First-principles data

r2SCAN0 run on ordered Ba₀.₅Ca₀.₅Te in P4/mmm finished: calculated E_gap = 3.23 eV
mBEEF run on RuRh₂Pt in I-4m2, [001] axis strained uniaxially by +1% finished: mean atomic volume = 13.7 Å³/atom
MACE-MPA-0 (machine-learned potential) run on Cd₂GeSe₄ in I-42m, under biaxial strain of +1.6% in the (001) plane finished: mean atomic volume = 30.3 Å³/atom
HSE06+D3(BJ) run on Zr2SSe2Te in Pm, +0.8% uniaxial strain along [001] finished: mean atomic volume = 24.8 Å³/atom
DFT-LDA run on Au₂In₂BiSb in P-4m2 finished: density of states within about 0.2 eV of the Fermi energy = 0.354 states/eV per atom
GGA-PBEsol run on NaLuTe₂ in R-3m finished: me* = 0.41 m_0
r2SCAN+SOC run on MgZr₂Al in I4/mmm finished: mean atomic volume = 20.5 Å³/atom
r²SCAN run on ordered ZrMoAl₀.₇₅Ga₀.₂₅ in Amm2, under biaxial strain of -1.2% in the (001) plane finished: a = 5.337 Å, lattice parameter b = 5.338 Å, c-axis length = 15.01 Å, density = 6.986 g/cm3, ⟨dNN⟩ = 2.714 Å, shortest Ga nearest-neighbour distance = 2.717 Å